First-principles data

Si3Sn (P1) was studied in r2SCAN meta-GGA, where its volume equals 21.3 Å³/atom.